{"formula": "tetragonal intermetallic ScIr2In", "sg": "P4/mmm", "xc": "HSE06 hybrid DFT", "calculated E_gap [eV]": 0.00}
{"formula": "monoclinic sodium thallium indium iodide Na2TlInI4", "sg": "P2/m", "xc": "r2SCAN meta-GGA", "remark": "doubtful", "effective mass of electrons [m₀]": 0.50}